Ir monomer on Cu(110); transition-state theory on r2SCAN+rVV10 (remark: this method missed its lab check on barriers; the adatom is metastable, as it's lower once it enters or rearranges the surface); rate constant k_hop(25 °C) per path, easiest direction: 2600 s⁻¹; rate constant k_hop(100 °C) per path, easiest direction: 160000 s⁻¹; rate constant k_hop(250 °C) per path, easiest direction: 1.8e+07 s⁻¹; rate constant k_hop(400 °C) per path, easiest direction: 2.4e+08 s⁻¹
a single Co adatom on one layer of pseudomorphic W on Ru(0001); transition-state theory on PBEsol with r2SCAN+rVV10's prefactor (remark: not checked against measurements; functionals disagree on its spin; the added element's arrangement is assumed); rate constant k_hop(25 °C) per path, easiest direction: 8.7e+07 s⁻¹; rate constant k_hop(100 °C) per path, easiest direction: 7e+08 s⁻¹; rate constant k_hop(250 °C) per path, easiest direction: 7.5e+09 s⁻¹; rate constant k_hop(400 °C) per path, easiest direction: 2.8e+10 s⁻¹